Relaxed structures from a DFT study of the gas-phase silylation Pt(acac)2 + SiHCl3 → Pt(SiCl3)(acac) + Hacac; Hacac: acetylacetone (enol), acac: acetylacetonate

They can include metastable forms and fragments. Learned potentials proposed many of the starting structures.

A free molecule (5 C, 3 Cl, 7 H, 2 O, 1 Pt and 1 Si atoms, singlet), relaxed in ωB97X-D3(BJ):
19
pbc="F F F"
Pt 0.758 0.593 -1.586
C -0.832 -2.641 0.687
H 0.04 -3.307 0.59
H -1.254 -2.735 1.695
H -1.577 -2.966 -0.055
C -0.409 -1.228 0.373
O 0.086 -1.105 -0.805
C -0.579 -0.226 1.332
H -1.021 -0.527 2.282
C -0.234 1.136 1.187
C -0.489 2.089 2.329
H 0.464 2.557 2.622
H -1.153 2.894 1.979
H -0.938 1.595 3.2
O 0.288 1.657 0.157
Cl 0.375 0.161 -5.307
Si 1.484 0.21 -3.608
Cl 1.665 2.309 -2.945
Cl 3.325 -0.467 -4.129

The products' complex (10 C, 3 Cl, 15 H, 4 O, 1 Pt and 1 Si atoms, singlet), relaxed in ωB97X-D3(BJ):
34
pbc="F F F"
Pt -0.71 -0.47 -0.658
C -4.906 -0.204 -1.253
H -5.736 0.223 -0.675
H -4.867 0.268 -2.246
H -5.08 -1.279 -1.41
C -3.574 -0.019 -0.57
O -2.6 -0.506 -1.242
C -3.519 0.633 0.67
H -4.47 0.974 1.079
C -2.366 0.894 1.44
C -2.514 1.611 2.762
H -1.88 2.511 2.757
H -3.552 1.897 2.976
H -2.144 0.955 3.565
O -1.179 0.574 1.129
C 1.545 1.811 -0.468
H 0.689 2.075 0.171
H 1.177 1.749 -1.504
H 2.331 2.573 -0.394
C 2.042 0.458 -0.071
O 1.241 -0.528 -0.059
C 3.403 0.244 0.285
H 4.084 1.094 0.296
C 3.902 -1.009 0.583
C 5.335 -1.255 0.931
H 5.39 -1.743 1.916
H 5.914 -0.323 0.947
H 5.77 -1.948 0.195
O 3.171 -2.103 0.58
Cl 0.956 -3.3 -2.076
Si -0.039 -1.535 -2.514
H 2.248 -1.867 0.311
Cl 1.392 -0.427 -3.543
Cl -1.452 -2.028 -3.914

An intermediate (10 C, 3 Cl, 15 H, 4 O, 1 Pt and 1 Si atoms, singlet), relaxed in ωB97X-D3(BJ):
34
pbc="F F F"
Pt 0.703 0.277 -0.815
C 0.061 -0.121 3.486
H 0.347 -0.911 4.192
H 0.521 0.829 3.805
H -1.029 0.021 3.494
C 0.519 -0.404 2.077
O 0.003 0.326 1.186
C 1.478 -1.425 1.861
H 1.819 -1.965 2.745
C 1.996 -1.858 0.641
C 2.95 -3.023 0.603
H 3.922 -2.665 0.23
H 3.083 -3.486 1.589
H 2.578 -3.771 -0.112
O 1.772 -1.372 -0.53
C -3.241 -1.56 -1.558
H -2.989 -2.191 -2.425
H -4.228 -1.106 -1.711
H -3.268 -2.215 -0.674
C -2.146 -0.535 -1.371
O -0.997 -1.006 -1.16
C -2.483 0.842 -1.45
H -3.531 1.076 -1.632
C -1.626 1.935 -1.333
C -2.178 3.332 -1.458
H -1.644 3.858 -2.264
H -1.977 3.877 -0.523
H -3.256 3.338 -1.662
O -0.355 1.934 -1.127
Cl 2.592 3.157 -1.843
Si 2.537 1.587 -0.544
H 1.19 0.286 -2.276
Cl 4.288 0.56 -0.783
Cl 2.591 2.381 1.343
